DFT results

wurtzite aluminum nitride, aluminum-on-nitrogen antisite, charge -1, spin 1/2, about Cs symmetry, nucleus: N with 4 Al at 1.86 to 1.91 Å, 3.15 Å from the atom with the most spin, mean of 2 alike; hybrid DFT (HSE06) (remark: the sign means little, as η is near 1); ¹⁴N quadrupole coupling constant e²qQ/h 0.41 MHz; asymmetry parameter of the electric-field-gradient (EFG) tensor 0.96
wurtzite gallium nitride (P6_3mc, No. 186), iron dopant on a gallium site complexed with a gallium vacancy defect, charge -2, spin 3, about C1 symmetry, nucleus: N with 1 Fe at 1.84 Å and 2 Ga at 1.86 to 1.87 Å, 1.84 Å from the atom with the most spin; hybrid DFT (HSE06) (remark: the sign means little, as η is near 1); ¹⁴N quadrupole coupling constant e²qQ/h 1.18 MHz; asymmetry parameter of the electric-field-gradient (EFG) tensor 0.97
β-Si3N4 (P63/m), interstitial Si, charge +1, spin 1/2, about S6 symmetry, nucleus: N with 3 Si at 1.75 to 1.77 Å, 2.52 Å from the atom with the most spin, mean of 6 alike; r²SCAN on HSE06 geometries; ¹⁴N quadrupole coupling constant e²qQ/h -1.74 MHz; spin-up minus spin-down electron count in the atom's Voronoi cell 0.024 electrons
disilicon dinitride oxide (Si2N2O) (Cmc2_1, No. 36), nitrogen vacancy defect complexed with hydrogen in an interstitial position, charge -1, spin 1/2, about C1 symmetry, nucleus: N with 3 Si at 1.71 to 1.78 Å, 3.21 Å from the atom with the most spin; r²SCAN on HSE06 geometries (remark: this charge is never the stable one); ¹⁴N quadrupole coupling constant e²qQ/h -2.10 MHz; spin-up minus spin-down electron count in the atom's Voronoi cell 0.056 electrons